compound	symmetry	system	functional	remark	result
iridium	Fm3̄m, No. 225	suspended (111)-oriented film, 3.11 nm in thickness,, 14-atomic-layer slab, ordered O adsorption on the top side at a coverage of 7.8 × 10¹⁴ atoms/cm²	PBEsol on rescaled r2SCAN geometries	-	Fermi-level DOS normalized per conductor atom 0.969 states/(eV atom)
nickel monosilicide	Pnma, No. 62	suspended (010)-oriented film, 0.67 nm in thickness,, 4-atomic-layer slab, ordered O adsorption on the top side at a coverage of 3.5 × 10¹⁴ atoms/cm²	DFT-r2SCAN	-	Fermi-level DOS normalized per conductor atom 0.312 states/(eV atom)
tantalum metal	Im3̄m, No. 229	randomly located hydrogen interstitial defects (H_i), 12.0 defects per 100 lattice sites	LDA on PBEsol geometries	-	electronic density of states at the Fermi energy, N(EF) 1.0 states/(eV atom)
Cu	Fm-3m	free-standing 1.86 nm thick (111) film, 9 atomic layers, with 9 N atoms/nm² adsorbed in an ordered layer on the top face	DFT-r2SCAN	the adsorbed layer is unstable against desorbing as molecules	Fermi-level DOS normalized per conductor atom 0.316 states/(eV atom)
ruthenium monosilicide	Pm3̄m, No. 221	random distribution of silicon vacancies, 11.8 defects per 100 lattice sites, i.e. 24% of the Si sublattice	r2SCAN on PBEsol geometries	-	electronic density of states at the Fermi energy, N(EF) 0.64 states/(eV atom)
TaN	P-6m2	randomly placed O atoms on N sites, 5.9 per 100 lattice sites, or 12% of the N sites	DFT-PBEsol	-	electronic density of states at the Fermi energy, N(EF) 0.19 states/(eV atom)
NiAl	Pm-3m	free-standing 1.21 nm thick (110) film, 6 atomic layers, with 8.6 O atoms/nm² adsorbed in an ordered layer on the top face	PBEsol on rescaled r2SCAN geometries	-	Fermi-level DOS normalized per conductor atom 0.373 states/(eV atom)
ditantalum nitride	P3̄m1, No. 164	random distribution of tantalum vacancies, 3.0 defects per 100 lattice sites, i.e. 5% of the Ta sublattice	LDA on PBEsol geometries	-	electronic density of states at the Fermi energy, N(EF) 0.40 states/(eV atom)
tungsten disilicide	I4/mmm, No. 139	randomly located nitrogen interstitial defects (N_i), 12.2 defects per 100 lattice sites	LDA on PBEsol geometries	a cell changed shape, which a film might not allow	electronic density of states at the Fermi energy, N(EF) 0.22 states/(eV atom)
rhodium aluminide	Pm3̄m, No. 221	suspended (110)-oriented film, 1.05 nm in thickness,, 5 ML thick	PBEsol on rescaled r2SCAN geometries	-	electronic density of states at the Fermi energy, N(EF) 0.330 states/(eV atom)
elemental silver	Fm3̄m, No. 225	freestanding [110]-oriented nanowire, 0.55 nm in diameter,, 4 atoms per unit cell	DFT-r2SCAN	-	electronic density of states at the Fermi energy, N(EF) 0.251 states/(eV atom)
W2N	I41/amd	randomly placed N vacancies, 12.0 per 100 lattice sites, or 36% of the N sites	r2SCAN on PBEsol geometries	-	electronic density of states at the Fermi energy, N(EF) 0.50 states/(eV atom)
niobium trialuminide	I4/mmm, No. 139	atomic site-swapping disorder, DO22 structure, LRO = 0.50, vs. 1 when fully ordered and 0 for random site occupancy	DFT-PBEsol	a cell changed shape, which a film might not allow	electronic density of states at the Fermi energy, N(EF) 0.46 states/(eV atom); ΔE per atom with respect to the ideal crystal 0.239 eV atom⁻¹
IrSi	Pnma	free-standing 0.55 nm thick (100) film, 6 atomic layers, both faces Si-terminated and cut 1.00 Å above the next Ir layer	PBEsol on rescaled r2SCAN geometries	-	electronic density of states at the Fermi energy, N(EF) 0.575 states/(eV atom)
tantalum arsenide	I4₁md, No. 109	freestanding [100]-oriented nanowire, 1.24 nm in diameter,, modeled as a periodic Ta₁₂As₁₂ cell of 24 atoms	PBEsol on rescaled r2SCAN geometries	partly reconstructed from the ideal cut; its moments gain little, and may vanish with more k-points	electronic density of states at the Fermi energy, N(EF) 0.723 states/(eV atom)
TaP	I41md	free-standing 0.66 nm thick (100) film, 4 atomic layers	PBEsol + non-self-consistent spin-orbit coupling on rescaled r2SCAN geometries	-	electronic density of states at the Fermi energy, N(EF) 0.459 states/(eV atom)
iron disilicide	P4/mmm, No. 123	Fe randomly substituted for Si, 6.2 per 100 lattice sites, i.e. 9% of the Si sublattice, ferromagnetic initialization	r2SCAN on PBEsol geometries	this functional tends to overestimate metals' moments	electronic density of states at the Fermi energy, N(EF) 0.28 states/(eV atom)
CoSi	P213	randomly placed Ge atoms on Si sites, 6.2 per 100 lattice sites, or 12% of the Si sites	DFT-PBEsol	-	electronic density of states at the Fermi energy, N(EF) 0.18 states/(eV atom)
zirconium trialuminide	I4/mmm, No. 139	Al randomly substituted for Zr, D0_23 structure, 2.9 defects per 100 lattice sites, i.e. 12% of the Zr sublattice	DFT-PBEsol	-	electronic density of states at the Fermi energy, N(EF) 0.30 states/(eV atom)
Rh	Fm-3m	free-standing 1.14 nm thick (100) film, 6 atomic layers, with 6.9 F atoms/nm² adsorbed in an ordered layer on the top face	PBEsol on rescaled r2SCAN geometries	-	Fermi-level DOS normalized per conductor atom 1.28 states/(eV atom)
tungsten carbide	P6̄m2, No. 187	suspended (0001)-oriented film, 0.71 nm in thickness,, 5-layer slab, W-terminated on both sides	PBEsol + non-self-consistent spin-orbit coupling on rescaled r2SCAN geometries	-	electronic density of states at the Fermi energy, N(EF) 0.351 states/(eV atom)
ZrN	Fm-3m	randomly placed Al atoms on Zr sites, 5.8 per 100 lattice sites, or 12% of the Zr sites	r2SCAN on PBEsol geometries	-	electronic density of states at the Fermi energy, N(EF) 0.29 states/(eV atom)
tungsten	Im3̄m, No. 229	freestanding [110]-oriented nanowire, 0.43 nm in diameter,, 4 atoms per unit cell	RPBE on rescaled r2SCAN geometries	-	electronic density of states at the Fermi energy, N(EF) 0.810 states/(eV atom)
CoSi2	Fm-3m	free-standing 0.62 nm diameter [110] nanowire, 9 atoms per repeat, as Co3Si6	RPBE on rescaled r2SCAN geometries	functionals differ widely on its moments	electronic density of states at the Fermi energy, N(EF) 0.680 states/(eV atom)